Task: estimate the DFT-PBEsol result for L12 Pd3Au (space group Pm-3m).
Answer: volume 15.2 Å³ per atom

Q: What does PET-OMat-S (machine-learned potential) give for Ru2Ir5Co5 (space group P3m1) (biaxially strained by +1% in the (10-10) plane)?
A: The volume is 13.3 Å³ per atom.

Task: estimate the DFT-r2SCAN result for CuZnO2 (space group P3m1) (remark: doubtful).
Answer: volume 11.6 Å³ per atom

Task: estimate the DFT-PBEsol result for L10 CoPd.
Answer: volume 12.8 Å³ per atom